Simulation summary

HISS predicts that a pair made of a S substitutional on N and the H interstitial in wurtzite gallium nitride (#186) (net spin 0 μB at charge +2 and 1 μB at charge +1) (remark: one charge is never the lowest (negative U); the pair isn't bound at some charges; such barriers missed their lab check, and real ones can be far lower) has an Eb,p (classical, CC diagram, q = +1 before capture) of 2.05 eV.
DD-r2SCAN predicts that the O self-interstitial in orthorhombic hafnium oxide (#29) (net spin 1 μB at charge -1 and 0 μB at charge -2) (remark: one charge is never the lowest (negative U); from an extrapolated curve; such barriers missed their lab check, and real ones can be far lower) has an Eb,p (classical, CC diagram, q = -2 before capture) of 0.13 eV.